DFT results

Formula, Space group, Case, Functional, Remark, Electron effective mass [mₑ]
Al3PAsSb, "P3m1, No. 156", -, rev-vdW-DF2, doubtful, 0.14
CTe2, Pbcn, -0.8% biaxial strain in the (001) plane, r2SCAN+D3(BJ), doubtful, 0.66
SnMgO2, "Pmmn, No. 59", -, PBEsol, -, 0.50
C5H10N2O7P2, "P-1, No. 2", at 6 GPa, HSE06+D3, -, 3.04
AgAlGeS4, I-4, +2% uniaxial strain along [001], vdW-DF-C09, -, 0.83
chalcopyrite magnesium germanium phosphide, -, +2% (001) biaxial strain, PBEsol+D3, -, 0.36
HgAg3KC6N6, "P312, No. 149", -, r²SCAN, doubtful: it relaxed to a cell whose proportions differ from the given one's by over 8%, 0.55
Sn4GeTe5, I4, "+3% biaxial strain in the (001) plane, other dimensions held", r²SCAN, -, 0.22